At the transition-state theory on ωB97M-V//r2SCAN+rVV10 level, the reaction SnCl4 → SnCl3* + Cl* on dried a-SiO2 substrate with strained Si exposed at the surface and free OH at 1.4 groups/nm² (1.45 nm² cell, gas at 10 Pa) (remark: r2SCAN+rVV10 missed its lab check on sticking probabilities; an unconfirmed saddle; one patch of a glass that a learned potential made; the slab has a lower form; with estimated vibrations) shows a log10 of the rate constant from the adsorbed state in s⁻¹ at 250 °C of 6.6.
According to transition-state theory on optB88-vdW//r2SCAN+rVV10, the reaction [C2H5S]* + Ru(tmm)(CO)3 → [C2H5S]Ru(tmm)(CO)2* + CO (Ru(tmm)(CO)3 = tricarbonyl(trimethylenemethane)ruthenium) at a full inhibitor layer of ethanethiol (bound by EtSH → C2H5S* + ½ H2; 6.3 per nm²), less one molecule per cell, on bare Ru(0001) slab (1.57 nm² cell, gas at 10 Pa) (remark: not checked against measurements; from a constrained structure, not a true saddle; other bonds change too; the top may be a constrained point on the way into the layer; with estimated vibrations) has a log10 of the rate constant from the adsorbed state in s⁻¹ at 250 °C of -14.3.
According to transition-state theory on ωB97M-V//r2SCAN+rVV10, the reaction O-H* + Mo(C6H6)2 → O-Mo(C6H6)(C6H6·H)* on amorphous HfO2 with 6.7 OH/nm² (1.19 nm² cell, gas at 10 Pa) (remark: r2SCAN+rVV10 missed its lab check on sticking probabilities; a lower path may exist; one patch of a glass that a learned potential made; with estimated vibrations) has a log10 of the rate constant from the adsorbed state in s⁻¹ at 250 °C of -7.5.
According to transition-state theory on HSE06-D3(BJ)//r2SCAN+rVV10, the reaction N-H* + MoCp2H2 → N-MoH(C5H5)2* + H2 (MoCp2H2 = bis(cyclopentadienyl)dihydridomolybdenum) at a full inhibitor layer of acetylacetone (enol) (bound by Hacac + NH2* → C5H7O2* + NH3; 3.4 per nm²), less one molecule per cell, on amorphous Si3N4 with surface densities of 4.3 NH2 and 4.3 NH per nm² (1.16 nm² cell, gas at 10 Pa) (remark: not checked against measurements; a spectator ligand has slipped on or left its metal; an unconfirmed saddle; its edge-sharing tetrahedra may be unusually reactive; one patch of a glass that a learned potential made; the slab has a lower form; with estimated vibrations) has a log10 of the rate constant from the adsorbed state in s⁻¹ at 250 °C of -21.3.
At the transition-state theory on rev-vdW-DF2//r2SCAN+rVV10 level, the reaction O-H* + Mo(NtBu)2(NMe2)2 → O-Mo(NtBu)2(NMe2)* + HNMe2 (Mo(NtBu)2(NMe2)2 = bis(tert-butylimido)bis(dimethylamido)molybdenum) at a full inhibitor layer of ethanol (bound by EtOH + OH* → C2H5O* + H2O; 5.4 per nm²), less one molecule per cell, on amorphous Al2O3 with 7.2 OH/nm² (1.11 nm² cell, gas at 10 Pa) (remark: not checked against measurements; crowded by its periodic images; from a constrained structure, not a true saddle; one patch of a glass that a learned potential made; the slab has a lower form; the top may be a constrained point on the way into the layer; with estimated vibrations) shows a log10 of the rate constant from the adsorbed state in s⁻¹ at 250 °C of -13.5.
According to transition-state theory on optB88-vdW//r2SCAN+rVV10, the reaction Si(nBu)(OH)3 → C4H11O3Si* + H* (by C-H scission; Si(nBu)(OH)3 = butyltrihydroxysilane) on bare W(110) slab (1.13 nm² cell, gas at 10 Pa) (remark: r2SCAN+rVV10 missed its lab check on sticking probabilities; crowded by its periodic images; the adsorbed molecule has a nearly broken bond; with estimated vibrations) has a log10 of the rate constant from the adsorbed state in s⁻¹ at 250 °C of 5.9.